First-principles data

Crystal; Space group; Theory; Absorption of a small sphere in water (400 to 700 nm) [μm²/μm³]; Absorption of a small sphere in water (700 to 1350 nm) [μm²/μm³]
Sr₂La₄Sb₃O₂; No. 139; r²SCAN+rVV10; 9.7; 11
Sc₄SbAsSe₂; No. 10; DFT-r2SCAN; 14; 13